Simulation summary

compound	case	theory	hole eff. mass (directional harmonic avg.) [m_e]	energy difference ΔE with respect to the unstrained lattice [meV/atom]	σ (uniaxial, tension positive) [GPa]
CsCl-type cesium auride	+2.4% uniaxial deformation along [001]	r2SCAN+D3(BJ)	0.192	1.056	0.381